With r2SCAN ΔSCF on r2SCAN+rVV10 geometries, we obtain for a C atom (in C4H12NSi; bonded to 3 H and Si; one of 2 alike) of the adsorbed product of the step SiMe2(NMe2)2 → SiMe2(NMe2)* + NMe2* on bare TiN(100) surface (coverage 0.86 per nm²) (remark: not checked against measurements; the product may have lower forms) an initial-state part of the C 1s shift (relative to C bonded to 3 H and Si in gaseous SiMe2(NMe2)2, after adding the adsorbate-free surface's work function) of -0.37 eV.
Calculations on a C atom (bonded to 2 H, C and Ru; one of 2 alike) of intact adsorbed tricarbonyl(2,3-dimethylbutadiene)ruthenium on clean Ru(0001) surface (coverage 0.99 per nm²) with r2SCAN ΔSCF on r2SCAN+rVV10 geometries (remark: not checked against measurements; at best metastable, as a reacted form is lower) yield an initial-state part of the C 1s shift (relative to C bonded to 2 H, C and Ru in gaseous Ru(dmbd)(CO)3, after adding the adsorbate-free surface's work function) of 0.87 eV.
Calculations on a C atom (in C5H7O2; bonded to O and 2 C; one of 2 alike) of reacted acetylacetone (enol) (split into C5H7O2 (on Si) and H (on O)) on amorphous SiO2 after drying, with 1.4 free OH/nm² and exposed, strained Si centers (coverage 0.69 per nm²) with r2SCAN ΔSCF on r2SCAN+rVV10 geometries (remark: not checked against measurements; one small patch, and a learned potential made the glass; the surface is metastable, as it has a lower form; other products may be lower) yield an initial-state part of the C 1s shift (relative to C bonded to O and 2 C in gaseous Hacac, 1.25, 1.43 and 1.50 Å from its heavy neighbours) of 1.77 eV.
With r2SCAN ΔSCF on r2SCAN+rVV10 geometries, we obtain for a C atom (bonded to 3 H and C) of intact adsorbed butanal on clean Mo(110) surface (coverage 0.89 per nm²) (remark: not checked against measurements) an initial-state part of the C 1s shift (relative to C bonded to 3 H and C in gaseous butanal, after adding the adsorbate-free surface's work function) of 0.66 eV.
With r2SCAN ΔSCF, we obtain for interstitial C in alpha-Al2O3 (R-3c) (charge +2, atom: C with 3 O at 1.42 to 1.51 Å and 1 Al at 1.98 Å, part of the defect) (remark: such values missed their lab check; metastable, as the same atoms form a lower defect) an initial-state part of the C 1s shift (relative to C on Al's site at charge +1) of -2.72 eV.